First-principles data

Task: estimate the GW (G0W0@PBE) result for Bi2O2Se [#139] (uniaxial strain ∥ [001]: -1.6%).
Answer: calculated smallest direct gap 2.036 eV

Q: What does DFT (PBEsol) give for Cu7InO4 [#12] (remark: doubtful: the gap is so narrow that the bands may be inverted)?
A: The hole mass (harmonic mean over directions) is 1.369 m_e.

Task: estimate the PET-OMat-S (machine-learned potential) result for Zn2CdS2Te [#156] (remark: without LO-TO splitting).
Answer: highest zone-center phonon 314 cm-1

Q: What does SevenNet-l3i5 (machine-learned potential) give for KNaSbNbO6 [Pmmm]?
A: The volume is 12.9 Å³/atom.

Q: What does r²SCAN+rVV10 give for ZrSnS3Se [P3m1] (+1.5% biaxial strain in the (0001) plane, other dimensions held)?
A: The electron effective mass is 0.61 m_e.

Task: estimate the DFT (PBEsol) result for InSc4N5 [#71].
Answer: formation energy -1.62 eV/atom

Q: What does DFT (PBE) give for NiAs-type MnN [#194] (remark: not the ground state)?
A: The magnetic moment is 1.07 μB/atom.

Q: What does PET-OMat-S+D3(BJ) (machine-learned potential) give for wurtzite MgS [#186]?
A: The bulk modulus is 60 GPa.
When MgS (Fm-3m) is measured, the bulk modulus is 78.9 GPa.